Computed values

## W-site Nb next to a Se-site P in an unsupported 2H-WSe$_{2}$ monolayer
HSE06 results
remark: depends on the cell's size; not checked against measurements
binding energy (positive if they attract) (between neutral defects): -0.05 eV

## Co_Mo+V_Te defect complex in free-standing 2H-MoTe$_{2}$ single layer
HSE06 results
remark: not checked against measurements
binding energy (positive if they attract) (between neutral defects): 1.47 eV